Simulation summary

Task: estimate the r2SCAN with semicore states result for an O atom (bonded to 2 Ga and 1 Zn at 1.78 to 2.01 Å) in underdense amorphous InGaZnO4 of density 5.53 g/cm³ (quenched, defect-free, sample ID 5) (remark: such values missed their lab check; a learned potential made the glass).
Answer: ¹⁷O quadrupole coupling C_Q (eQV_zz/h) 5.60 MHz